compound; case; theory; remark; E_f + Em (lowest formation energy, long-range migration barrier), q = +1 [eV]
interstitial H in amorphous In-Ga-Zn oxide (In:Ga:Zn = 5:1:6); 162-atom sample no. 2, Fermi level at the conduction band minimum, against ½H2; DD-PBE0; "a learned potential made the glass; the activation energy is too high, to judge by measurements"; 0.14
H interstitial in amorphous In-Ga-Mg-O (In:Ga:Mg = 1:1:1); 154-atom supercell, sample 4, EF at the CBM, referenced to ½H₂; r2SCAN; "a learned potential made the glass; the activation energy is too high, to judge by measurements on In-Ga-Zn oxides"; 0.51